DFT results

PBE gives Ag2K2SeTe in P4mm (remark: without LO-TO splitting) a highest zone-center phonon frequency of 130 cm-1.
PBEsol gives LaB6 (lanthanum hexaboride) in Pm-3m (at 4 GPa) (remark: without LO-TO splitting) a highest zone-center phonon frequency of 1331 cm-1. When LaB6 (Pm-3m) at ambient pressure is measured, the highest zone-centre phonon is 1256 cm⁻¹ (single crystal, A1g mode, highest of the Raman-active modes, Raman scattering).